According to r2SCAN with semicore states, an O atom (bonded to 1 In and 2 Ga at 1.81 to 2.18 Å) in amorphous In-Ga-Zn oxide (In:Ga:Zn = 1:4:1) (defect-free, quenched sample 6) (remark: such values missed their lab check; a learned potential made the glass) has a ¹⁷O quadrupolar coupling constant C_Q of 5.45 MHz.